| crystal | symmetry | functional | conduction-band effective mass [m₀] |
|---|---|---|---|
| ordered ZrI1.5Cl0.5 | Pmn2_1, No. 31 | r2SCAN+rVV10 | 1.15 |